Calculated properties

We ran HSEsol on the (11-20) surface of CsSrBr3 (space group R3c) (16.7 Å film) and found that its theoretical minimum direct band gap is 5.264 eV.